DFT results

Compound; Space group; Functional; Minimum direct energy gap less the fundamental gap with the dielectric-dependent hybrid DD-r²SCANH [eV]
ordered Mg0.2Zn0.8S; P3m1, no. 156; DD-r²SCANH with spin-orbit coupling; 0.00